First-principles data

| Compound | Symmetry | Functional | Phonon cutoff frequency [cm^-1] | Mean vibrational frequency [cm^-1] | Debye characteristic temperature from the first moment of the phonon spectrum [K] | Largest phonon band gap [cm^-1] | ZPE [meV per atom] | Specific heat capacity at constant volume cV (T = 298 K) [J g⁻¹ K⁻¹] |
|---|---|---|---|---|---|---|---|---|
| zirconium pyroarsenate | C2/c, No. 15 | r2SCAN meta-GGA | 1020 | 413 | 793 | 161 | 76.8 | 0.505 |